Calculations on HfPt$_{3}$ (Pm$\bar{3}$m) (on the lattice of TiPt3) with r2SCAN yield a density of states within about 0.2 eV of the Fermi energy of 0.056 states/eV per atom, a free-carrier plasma energy averaged over all directions of 2.365 eV and a bulk resistivity × MFP, directional mean of 80.35 10⁻¹⁶ Ω m².
Calculations on Sc$_{3}$HfGa$_{2}$C$_{2}$ (P3m1) with LDA yield a density of states within about 0.2 eV of the Fermi energy of 0.551 states/eV per atom.
With PBEsol, we obtain for Au2Ge2BiSb (Pm) (-1% uniaxial strain along [001]) a density of states within about 0.2 eV of the Fermi energy of 0.434 states/eV per atom.
Calculations on SrTi2Pt2 (I4/mmm) with r2SCAN yield a density of states within about 0.2 eV of the Fermi energy of 0.639 states/eV per atom, a free-carrier plasma energy averaged over all directions of 3.333 eV, a Drude ħω_p (ab-plane component) of 3.594 eV, a free-carrier plasma energy in the c direction of 2.737 eV, a bulk resistivity × MFP, directional mean of 17.12 10⁻¹⁶ Ω m² and a ρλ figure of merit for basal-plane transport of 15.31 10⁻¹⁶ Ω m².
With r2SCAN, we obtain for CGe$_{3}$Si (Imm2) a density of states within about 0.2 eV of the Fermi energy of 0.043 states/eV per atom.
With HSE06, we obtain for NbIr$_{2}$Al (Fm$\bar{3}$m) a density of states within about 0.2 eV of the Fermi energy of 1.115 states/eV per atom and an avg. Fermi velocity v$_{F}$ of 2.629 10⁵ m/s.
With vdW-DF-cx, we obtain for PdIn$_{2}$ (I4/mcm) (-0.8% biaxial strain in the (100) plane) a density of states within about 0.2 eV of the Fermi energy of 0.380 states/eV per atom.
Calculations on Hf$_{3}$S$_{2}$Se$_{3}$Te (P3m1) (-2.4% biaxial strain in the (0001) plane) with TASK yield a density of states within about 0.2 eV of the Fermi energy of 0.149 states/eV per atom.